Computed values

crystal & case & functional & remark & smallest pseudocubic lattice constant [Å] & intermediate-length cell edge in the pseudocubic setting [Å] & longest pseudocubic lattice parameter [Å] \\
\hline
monoclinic (P21/c) HfO2 with La on 6.25% of the cation sites and V on 6.25% of the cation sites & stress-free, one quasi-random Hf28La2V2O64 cell & DFT (r2SCAN) & not checked against measurements & 5.138 & 5.167 & 5.385 \\
monoclinic (P21/c) Hf0.25Zr0.75O2 with Sc on 12.5% of the cation sites and compensating vacancies on 3.12% of the O sites & stress-free, one quasi-random Zr21Hf7Sc4O62 cell & DFT (PBEsol) & not checked against measurements & 5.137 & 5.179 & 5.285 \\
antipolar orthorhombic (Pbca) ZrO2 with Ti on 12.5% of the cation sites & clamped to the polar phase's (001) plane at 0% biaxial strain, in its own lowest orientation, one quasi-random Zr28Ti4O64 cell & DFT (r2SCAN) & not checked against measurements & 4.988 & 5.030 & 5.295 \\
t-ZrO₂:Sc (P42/nmc) with 12.5% Sc on the cation sublattice and 3.12% charge-compensating V_O on the O sublattice & -2% biaxial strain relative to the polar phase's (111) plane, lowest-energy orientation for this phase, one Zr₂₈Sc₄O₆₂ SQS cell & DFT (LDA) & not checked against measurements & 5.010 & 5.026 & 5.057 \\
HfO₂ + 6.25 at.% Sc + 6.25 at.% V (cation basis), orthorhombic Pbca, antipolar & zero stress, one Hf₂₈Sc₂V₂O₆₄ special quasirandom structure (SQS) & DFT (LDA) & not checked against measurements & 4.920 & 4.981 & 5.150 \\
tetragonal polymorph of HfO₂ (P42/nmc) with 3.12% of its cation sites taken by Sr and 3.12% by Mo & zero stress, one Hf₃₀SrMoO₆₄ special quasirandom structure (SQS) & r²SCAN+rVV10 & not checked against measurements; the tetragonal cell is distorted, and is tetragonal only on average & 5.068 & 5.076 & 5.205 \\
tetragonal polymorph of HfO₂ (P42/nmc) with 12.5% of its cation sites taken by Sc and 6.25% by W & zero stress, one Hf₂₆Sc₄W₂O₆₄ special quasirandom structure (SQS) & r²SCAN+rVV10 & not checked against measurements; the tetragonal cell is distorted, and is tetragonal only on average & 5.044 & 5.070 & 5.161 \\
antipolar orthorhombic (Pbca) ZrO2 with Er on 6.25% of the cation sites and compensating vacancies on 1.56% of the O sites & clamped to the polar phase's (001) plane at +2% biaxial strain, in its own lowest orientation, one quasi-random Zr30Er2O63 cell & DFT (PBEsol) & not checked against measurements & 4.960 & 5.166 & 5.370 \\